Formula, Symmetry, System, Theory, Result
orthorhombic Co1 Fe14 Mn1, "Cmmm, No. 65", "V_Fe× (site 3 of 6), 32-atom supercell", DFT (PBEsol), average DOS within approximately ±0.4 eV of the Fermi level 1.071 states/eV per atom; spin polarization around the Fermi energy 26.71 %; total spin magnetic moment of the cell 63.27 Bohr magnetons; largest atomic spin magnetic moment 2.301 Bohr magnetons
rhombohedral Ga1 Pt1 Rh2 Sc4, "R-3m, No. 166", "V_Sc× (14-fold site), 32-atom supercell", r²SCAN+SOC, average DOS within approximately ±0.4 eV of the Fermi level 0.489 states/eV per atom
hexagonal Al3 Co1 Sc2, "P6₃/mmc, No. 194", -, MS-PBEl, average DOS within approximately ±0.4 eV of the Fermi level 0.619 states/eV per atom
rhombohedral B1 I12 Zr6, "R-3, No. 148", "Bᵢ×, 38-atom supercell", DFT (r2SCAN), average DOS within approximately ±0.4 eV of the Fermi level 0.305 states/eV per atom